compound & space group & system & theory & result \\
\hline
indium phosphate (InPO$_{4}$) & I$\bar{4}$, No. 82 & - & r2SCAN & lowest optical phonon at the zone centre (negative if imaginary) 100.7 cm⁻¹ \\
Hf$_{3}$Sn & Pm$\bar{3}$m, No. 221 & - & PBEsol & density of states within about 0.2 eV of the Fermi level 0.991 states/eV per atom; mean Fermi velocity 3.098 10⁵ m/s; Drude plasma energy (mean over directions) 3.993 eV; resistivity times mean free path, ρλ (mean over directions) 13.18 10⁻¹⁶ Ω m² \\
NaGaAs & C2/m, No. 12 & shear strain of +1.12% between the [001] and [010] directions & r2SCAN & lowest optical phonon at the zone centre (negative if imaginary) 84.68 cm⁻¹ \\
Mg$_{3}$ZnO$_{4}$ & Cmmm, No. 65 & - & PBEsol & calculated band gap 3.35 eV \\
SnSi$_{3}$Ge$_{2}$N$_{8}$ & Pm, No. 6 & - & PET-OMAD-S+D3(BJ) (machine-learned potential) & shear modulus (Hill average) 72.44 GPa; Young's modulus (Hill average) 186.9 GPa; highest zone-centre vibration of the computed cell 987.7 cm⁻¹; energy of mixing from SnSi5N8 and SnGe5N8 in the Pm structure 13.78 meV/atom; Poisson's ratio (Hill average) 0.290; Vickers hardness (empirical estimate) 10.94 GPa \\
VGe & P2$_{1}$3, No. 198 & - & PBEsol & volume 14.0 Å³/atom \\
lanthanum monoxide (LaO) & I$\bar{4}$3m, No. 217 & - & r2SCAN & density of states within about 0.2 eV of the Fermi level 0.687 states/eV per atom \\
CaCoPtO$_{6}$ & P312, No. 149 & - & PET-OMat-S (machine-learned potential) & elastic constant C44 42.99 GPa; Poisson's ratio (Hill average) 0.314; longitudinal speed of sound in a polycrystal 5.150 km/s; transverse speed of sound in a polycrystal 2.684 km/s; elastic Debye temperature 385.7 K \\